DFT results

| formula | space group | method | remark | magnetic moment per atom [μB per atom] |
|---|---|---|---|---|
| Ca3YPd4 | Pm | r2SCAN | - | 0.00 |
| trigonal BaCdGa$_4$O$_8$ | P$\bar{3}$1m, No. 162 | r2SCANh | - | 0.00 |
| Y5SeS5 | C2/m | r2SCAN | - | 0.00 |
| Au2TiIn | Fm-3m | r2SCAN | - | 0.00 |
| monoclinic SrGeSe$_2$ | P2$_1$/c, No. 14 | r2SCAN+rVV10 | - | 0.00 |
| monoclinic Fe$_4$OF$_6$ | C2/c, No. 15 | r2SCAN+U | - | 0.00 |
| orthorhombic PbAl$_2$O$_4$ | Ama2, No. 40 | r2SCAN | - | 0.00 |
| trigonal BaCoTeO$_6$ | P312, No. 149 | r2SCAN+U | - | 0.00 |
| orthorhombic CaSn$_2$O$_5$ | Pbam, No. 55 | r2SCAN | - | 0.00 |
| BaVO3 | Pm-3m | r2SCAN | - | 0.20 |
| triclinic TeSO$_5$ | P$\bar{1}$, No. 2 | HSE06 | - | 0.00 |
| hexagonal Ta$_2$Rh$_3$Ge | P6$_3$/mmc, No. 194 | r2SCAN | the magnetic order is undecided | 0.00 |
| rhombohedral Zr$_5$N$_2$ | R$\bar{3}$m, No. 166 | r2SCAN | - | 0.16 |
| monoclinic ordered AgTe$_{0.5}$S$_{1.5}$ | Cc, No. 9 | r2SCAN+rVV10 | - | 0.00 |
| monoclinic AsSeS | C2/m, No. 12 | r2SCAN+rVV10 | - | 0.00 |
| Na4Ca2MgGe2N6 | C2/m | r2SCAN | - | 0.00 |
| orthorhombic V$_2$Mn$_3$Ga | Cmmm, No. 65 | r2SCAN | - | 0.70 |
| ZrGeTe3 | Pnma | r2SCAN+rVV10 | - | 0.00 |
| Nb3P2 | P4/m | r2SCAN+rVV10 | - | 0.00 |
| Li3MoO4 | Pmmn | r2SCAN | - | 0.00 |
| Au2SiF8 | P-1 | r2SCAN+rVV10 | - | 0.00 |
| Ac3Cu2Ge4 | C2/m | r2SCAN | - | 0.00 |
| tetragonal BaHg$_2$Sn$_2$ | P4/nmm, No. 129 | r2SCAN | - | 0.00 |
| SrAg3F6 | P21/c | r2SCAN | the magnetic order is undecided | 0.00 |
| Ho6SbO12 | R-3 | r2SCAN | 4f moments left out | 0.05 |
| trigonal BaMg$_5$Bi$_4$ | P$\bar{3}$m1, No. 164 | r2SCAN | - | 0.00 |
| 2H-ZnS | - | HSE06 | - | 0.00 |
| Sr2W2N5 | C2/m | HSE06 | - | 0.00 |
| triclinic ZnSnF$_4$ | P$\bar{1}$, No. 2 | r2SCAN+rVV10 | - | 0.00 |
| hexagonal Hf$_5$GaSn$_3$ | P6$_3$/mcm, No. 193 | PBEsol | - | 0.00 |
| monoclinic La$_2$Pd$_2$Al | C2/c, No. 15 | r2SCAN | - | 0.00 |
| rhombohedral BaMg$_2$Sb$_2$O$_8$ | R$\bar{3}$, No. 148 | r2SCAN | - | 0.00 |